First-principles data

Si(001) surface with a 2×1 surface unit cell and H termination, reaction GeCl4(g) + H* → GeCl3* + HCl(g) (exchange with a surface group; the two bonds swap partners) at a surface Si atom, lateral cell area of 2.36 nm²; RPBE//r²SCAN+rVV10 (remark: not checked against measurements); activation energy from the adsorbed state 2.03 eV; ΔE$_{TS}$ with reactants at infinite separation as reference 2.36 eV; reverse reaction barrier relative to the adsorbed product state 1.97 eV; max(E$_j$ − E$_i$) over all states i and later states j of the reaction path, including the desorbed state 2.36 eV
amorphous SiO$_2$ with 4.1×10¹⁴ OH/cm², reaction O-H* + CoCp(CO)2 → O-Co(CO)2* + CpH (CoCp(CO)2 = dicarbonyl(cyclopentadienyl)cobalt), slab cell with a surface area of 1.45 nm²; HSE06-D3(BJ)//r²SCAN+rVV10 (remark: r2SCAN+rVV10 missed its lab check on barriers; a lower path may exist; one patch of a glass that a learned potential made; other bonds change too; the slab has a lower form); activation barrier from the adsorbed state 1.99 eV; ΔE‡ relative to the separated reactants 1.05 eV